Computed values

Crystal  Space group  System  Theory  Remark  Result
Al2TeSe  R3m  -  LDA  -  wavenumber of the lowest-lying optical phonon at the Brillouin zone centre (negative if imaginary) 55.56 cm⁻¹
monoclinic Li2Ga2Se3S  Cm  -1% (001) biaxial strain  PET-MAD-S 1.6 (machine-learned potential)  -  E(ε) − E(0) 0.812 meV per atom; average in-plane stress (tensile positive) -0.581 GPa
hexagonal SrAlGe  P-6m2  -  PBEsol  -  ΔEf -0.5 eV per atom
monoclinic SnSi3O8  C2  -  SevenNet-0 (machine-learned potential)  without LO-TO splitting  top zone-centre optical mode 1144 cm⁻¹